Calculated properties

crystal; system; functional; remark; result
a 5-layer stack of MoSe2 in AbA BcB CaC AbA CaC stacking; sites lettered from the bottom, anions in capitals; DFT-LDA; not checked against measurements; "lattice parameter fixed to that of the isolated monolayer 3.244 Å; electrostatic potential of the top vacuum region relative to the bottom one -137.2 mV; perpendicular 2D polarization P⊥ (positive from bottom to top) -1.215 pC/m"
bilayer of HfSSe (S-Hf-Se from the bottom) sliding from AbC AcB to AbC BaC stacking; bottom-up stacking notation, uppercase anions; rev-vdW-DF2; not checked against measurements; "lattice parameter fixed to that of the isolated monolayer 3.675 Å; change in electrostatic potential difference across the slab (vacuum above minus vacuum below) -108.8 mV; half the magnitude of the change in 2D out-of-plane polarization on switching 0.482 pC/m"
bilayer of SnSSe (S-Sn-Se from the bottom) sliding from AbC AcB to AbC BaC stacking; bottom-up stacking notation, uppercase anions; DFT-LDA; not checked against measurements; "lattice parameter fixed to that of the isolated monolayer 3.696 Å; change in electrostatic potential difference across the slab (vacuum above minus vacuum below) -88.6 mV; half the magnitude of the change in 2D out-of-plane polarization on switching 0.392 pC/m; interlayer sliding energy barrier Eb from AbC BaC stacking order 34.36 meV per unit cell; sliding barrier per unit area out of AbC BaC stacking 2.904 meV/Å^2; interlayer sliding energy barrier Eb from AbC AcB stacking order 19.10 meV per unit cell"
antiparallel CdCl2/ZrSe2 heterobilayer (CdCl2 on top) sliding from AbC AcB to AbC BaC stacking; bottom-up stacking notation, uppercase anions, strained into a commensurate 1×1 cell; r2SCAN+rVV10; not checked against measurements; "in-plane lattice parameter a 3.798 Å; ε_biax(ZrSe2 layer) 0.19 %; ε_biax(CdCl2 layer) -0.37 %; change in electrostatic potential difference across the slab (vacuum above minus vacuum below) -13.9 mV; half the magnitude of the change in 2D out-of-plane polarization on switching 0.062 pC/m; areal interlayer binding energy of the AbC AcB stacked bilayer 13.74 meV/Å^2"
ZrSSe (S-Zr-Se from the bottom) on ZrSe2 bilayer sliding from AbC AbC to AbC BcA stacking; bottom-up stacking notation, uppercase anions, strained into a commensurate 1×1 cell; DFT-LDA; not checked against measurements; in-plane lattice parameter a 3.682 Å
a bilayer of boron phosphide on WSSe (Se-W-S from the bottom) sliding from AbA Ba to AbA Cb stacking; sites lettered from the bottom, anions in capitals, strained to a common lattice; rev-vdW-DF2; not checked against measurements; "in-plane lattice parameter a 3.221 Å; change in electrostatic potential difference across the slab (vacuum above minus vacuum below) 158.3 mV; half the magnitude of the change in 2D out-of-plane polarization on switching 0.701 pC/m"
a bilayer of ZrSSe (S-Zr-Se from the bottom) on ZrS2 sliding from AbC AbC to AbC BcA stacking; sites lettered from the bottom, anions in capitals, strained to a common lattice; rev-vdW-DF2; not checked against measurements; "in-plane lattice parameter a 3.685 Å; change in electrostatic potential difference across the slab (vacuum above minus vacuum below) -6.9 mV; half the magnitude of the change in 2D out-of-plane polarization on switching 0.030 pC/m"
antiparallel bilayer of GaSe-type InS sliding from AbbA BaaB to AbbA CbbC stacking; bottom-up stacking notation, uppercase anions; rev-vdW-DF2; not checked against measurements; "lattice parameter fixed to that of the isolated monolayer 3.880 Å; peak interlayer shear stress (out of AbbA CbbC stacking) 365 MPa"
WSSe homobilayer with atomic sequence Se-W-S-S-W-Se from the bottom, on the sliding pathway from AbA BcB to AbA CaC; vertical pressure Pz = 2 GPa, site labels in bottom-up order, uppercase anions; rev-vdW-DF2; not checked against measurements; "lattice parameter fixed to that of the isolated monolayer 3.234 Å; change in electrostatic potential difference across the slab (vacuum above minus vacuum below) 207.9 mV; half the magnitude of the change in 2D out-of-plane polarization on switching 0.920 pC/m; monolayer 2D elastic constant C11 137.3 N/m; monolayer 2D elastic constant C12 26.4 N/m"
bilayer of BiTeCl (Te-Bi-Cl from the bottom) on BiTeCl (Cl-Bi-Te from the bottom) sliding from AcB CaB to AcB AbC stacking; bottom-up stacking notation, uppercase anions; optB86b-vdW; not checked against measurements; "lattice parameter fixed to that of the isolated monolayer 4.236 Å; change in electrostatic potential difference across the slab (vacuum above minus vacuum below) 84.4 mV; half the magnitude of the change in 2D out-of-plane polarization on switching 0.373 pC/m; monolayer 2D elastic constant C11 30.7 N/m; monolayer 2D elastic constant C12 7.8 N/m"
a bilayer of α-In2Se3-type In2S3 (fourfold side down) on α-In2Se3-type In2S3 (fourfold side up) sliding from AcBbA BcCaB to AcBbA CaAbC stacking; at +4% biaxial strain, sites lettered from the bottom, anions in capitals; rev-vdW-DF2; not checked against measurements; "lattice constant (fixed at the monolayer value under this strain) 4.046 Å; change in electrostatic potential difference across the slab (vacuum above minus vacuum below) -116.8 mV; half the magnitude of the change in 2D out-of-plane polarization on switching 0.517 pC/m; critical shear stress for interlayer sliding 427 MPa; monolayer 2D elastic constant C11 58.8 N/m; monolayer 2D elastic constant C12 21.2 N/m"
a 4-layer stack of GaSe in AbbA BaaB AbbA BaaB stacking; sites lettered from the bottom, anions in capitals; DFT-LDA; not checked against measurements; "lattice parameter fixed to that of the isolated monolayer 3.706 Å; electrostatic potential of the top vacuum region relative to the bottom one 0.0 mV; perpendicular 2D polarization P⊥ (positive from bottom to top) 0.000 pC/m"